| formula | case | functional | remark | result |
|---|---|---|---|---|
| bond scission of adsorbed CH3CH2C that gives CH3CHC* and H* on ruthenium (0001) | - | RPBE//rev-vdW-DF2 | not checked against measurements | reaction energy (each species adsorbed separately) 0.00 eV |
| bond scission of adsorbed WCl2 that gives WCl* and Cl* on tungsten (110) | - | RPBE//rev-vdW-DF2 | this method puts whole depositions too far uphill | reaction energy (each species adsorbed separately) -0.10 eV |
| amorphous SiO2 with 4.1 OH/nm² | reaction [C4H12NSi]* + Ru(cymene)(chd) → [C4H12NSi]Ru(cymene)* + chd (Ru(cymene)(chd) = (1,3-cyclohexadiene)(p-cymene)ruthenium) at a full inhibitor layer of bis(dimethylamino)dimethylsilane (bound by SiMe2(NMe2)2 + H* → SiC4H12N* + C2H7N; 2.1 per nm²), less one molecule per cell,, A = 1.45 nm² per cell | rev-vdW-DF2//r²SCAN+rVV10 | not checked against measurements; one patch of a glass that a learned potential made; other bonds change too; the reference layer relaxed to a lower form; the separated products may be too high; the slab has a lower form | reaction energy (from the separated reactants to the separated products) 1.40 eV |
| otherwise H-covered 4H-SiC(0001) | reaction PH2* → PH* + H* (decomposition of an adsorbed fragment; the group's H moves to a surface Si atom that is two bonds from its site) at two neighbouring top atoms (Si-PH2 and bare Si), 0.98 nm² cell | HSE06-D3(BJ)//r²SCAN+rVV10 | not checked against measurements | reaction energy -0.35 eV |
| F loss from adsorbed MoF4 to give MoF3* and F* on β-Mo2N(001) with Mo/N termination | - | RPBE//rev-vdW-DF2 | this method puts whole depositions too far uphill | reaction energy (each species adsorbed separately) 0.11 eV |
| reaction NH2* + NH* → NH3* + N* on N-terminated ε-TaN(10-11) | - | RPBE//rev-vdW-DF2 | not checked against measurements | reaction energy (each species adsorbed separately) 1.02 eV |
| reaction SiHN(CH3)2* → N(CH3)2* + SiH* on Si-terminated IrSi(011) (axes b < a < c) | - | optB88-vdW//rev-vdW-DF2 | not checked against measurements | reaction energy (each species adsorbed separately) 0.67 eV |
| bond scission of adsorbed SiH3SiH that gives SiH3* and SiH* on Si-terminated WSi2(112) with the tetragonal crystal structure | - | r²SCAN+rVV10//rev-vdW-DF2 | not checked against measurements | reaction energy (each species adsorbed separately) -0.36 eV |
| the reaction SiH2F2* → SiHF2* + H* on Si-terminated C49-TiSi2(021) (axes a < c < b) | - | r²SCAN+rVV10//rev-vdW-DF2 | not checked against measurements | reaction energy (each species adsorbed separately) -1.06 eV |
| otherwise clean Si(001)-2×1, calculated in a cell of four dimers | reaction H* + H* → H2(g) (recombinative desorption) at the two atoms of one dimer (Si-H and Si-H), A = 1.18 nm² per surface cell | r²SCAN+rVV10 | not checked against measurements | reaction energy (to the separated products) 2.10 eV; reaction energy (to the adsorbed products, before desorption) 2.04 eV; desorption energy of the gaseous product 0.06 eV |
| the reaction CHCO* → CHC* + O* on Mo(111) | - | rev-vdW-DF2 | not checked against measurements | reaction energy (each species adsorbed separately) -1.09 eV |
| reaction cyclo[CH2CHCHCHCHCH]* → C6H6* + H* on Al-terminated Al3Ti(110) | - | rev-vdW-DF2 | not checked against measurements | reaction energy (each species adsorbed separately) -0.34 eV |
| amorphous HfO2 with 6.7 OH per nm² | reaction [C6H6N]* + HfCp2Cl2 → Cl* + [C6H6N]Hf(C5H5)2Cl (HfCp2Cl2 = dichlorobis(cyclopentadienyl)hafnium) at a full inhibitor layer of aniline (bound by aniline + OH* → C6H6N* + H2O; 4.2 per nm²), less one molecule per cell,, 1.19 nm² cell | HSE06-D3(BJ)//r²SCAN+rVV10 | not checked against measurements; one patch of a glass that a learned potential made | reaction energy (from the separated reactants to the adsorbed products) -0.97 eV; reaction energy (from the separated reactants to the separated products) 0.45 eV |
| dissociation of adsorbed RhF into adsorbed Rh and F on Rh(111) | - | r²SCAN+rVV10//rev-vdW-DF2 | this method puts whole depositions too far uphill; the slab's lower magnetic state isn't used | reaction energy (each species adsorbed separately) 0.53 eV |
| amorphous Ta2O5 with 4.7 OH/nm² | reaction C4H12NOSi* + H2 → C4H13NOSi + H* at a full inhibitor layer of bis(dimethylamino)dimethylsilane (bound by SiMe2(NMe2)2 + H* → SiC4H12N* + C2H7N; 3.1 per nm²), A = 1.27 nm² per cell | HSE06-D3(BJ)//r²SCAN+rVV10 | r2SCAN+rVV10 missed its lab check on layers' densities and losses; one patch of a glass that a learned potential made; the slab has a lower form | reaction energy (from the separated reactants to the adsorbed products) 1.18 eV; reaction energy (from the separated reactants to the separated products) 2.24 eV; desorption energy of the gaseous product 1.06 eV |
| BCl* + * → B* + Cl* on Ir(111), with * a surface site | - | rev-vdW-DF2 | not checked against measurements | reaction energy (each species adsorbed separately) 0.63 eV |
| amorphous Si3N4 with 4.3 NH2 and 4.3 NH per nm² | reaction Mo(CO)6 → Mo(CO)5* + CO, 1.16 nm² cell | ωB97M-V//r²SCAN+rVV10 | not checked against measurements; its edge-sharing tetrahedra may be unusually reactive; one patch of a glass that a learned potential made; the slab has a lower form | reaction energy (from the separated reactants to the adsorbed products) -0.51 eV; reaction energy (from the separated reactants to the separated products) -0.19 eV; desorption energy of the gaseous product 0.32 eV |
| elementary step *HI → *H + *I on the Al/Co-terminated (110) surface of CoAl | - | rev-vdW-DF2 | not checked against measurements | reaction energy (each species adsorbed separately) -2.25 eV |
| Al2O3 in the amorphous state | reaction Al-O + H2 → Al-H + H-O of one molecule with one Al-O bond, single typical site: bond length 1.79 Å, Al under attack with 5 O neighbors, departing O with 3 Al neighbors and angles to the bond of 121° and 129° | r²SCAN+rVV10 | this method missed its lab check on reaction energies; a learned potential made the glass; other bonds change too; the search is unsure in glasses with a metal; the attacked bond doesn't fully break | reaction energy (from the free gas and the empty glass, negative if favourable) 1.97 eV |
| otherwise clean GaN(10-10), with one In atom in the nearest like top site that isn't bonded to the site | reaction H* + H* → H2(g) (recombinative desorption) at two bonded surface atoms (Ga-H and N-H), A = 1.32 nm² per surface cell | r²SCAN+rVV10 | not checked against measurements | reaction energy (to the separated products) 1.93 eV; reaction energy (to the adsorbed products, before desorption) 1.77 eV; desorption energy of the gaseous product 0.16 eV |
| bare Cu(111) | reaction Ru(EtCp)2 → C14H17Ru* + H* (by C-H scission; Ru(EtCp)2 = bis(ethylcyclopentadienyl)ruthenium) at a full inhibitor layer of pyrrole (bound by pyrrole → C4H4N* + ½ H2; 4.0 per nm²), 1.48 nm² cell | rev-vdW-DF2//r²SCAN+rVV10 | not checked against measurements; a product has no bond to the surface, and might desorb | reaction energy (from the separated reactants to the adsorbed products) 0.19 eV |
| surface decomposition of CHC* to C2* + H* on the Si termination of Mo3Si(110) | - | r²SCAN+rVV10//rev-vdW-DF2 | not checked against measurements | reaction energy (each species adsorbed separately) 0.48 eV |
| bond scission of adsorbed CH2CHCH2 that gives CH2CHCH* and H* on nickel (111) | - | r²SCAN+rVV10//rev-vdW-DF2 | not checked against measurements | reaction energy (each species adsorbed separately) 0.01 eV |
| reaction Al(CH3CH(CH2)CH3)2(iPr-amd)* → Al(CH3CH(CH2)CH3)2* + iPr-amd* on Al/Ni-terminated NiAl(110) | iPr-amd: N,N'-diisopropylacetamidinate | r²SCAN+rVV10//rev-vdW-DF2 | this method puts whole depositions too far uphill | reaction energy (each species adsorbed separately) -0.39 eV |